{"compound": "substitutional As at the Ti site 1.1 Å below the Si/Ti-terminated Ti5Si3(0001) surface", "system": "As moves off-site on relaxation", "method": "rev-vdW-DF2", "signed vertical distance of As above the clean slab's top atoms [Å]": 0.92, "distance of As from the ideal lattice position [Å]": 2.05, "As–Si NN distance [Å]": 2.50, "q_Bader(As) [e]": -0.60, "largest atomic displacement in the host lattice [Å]": 0.18}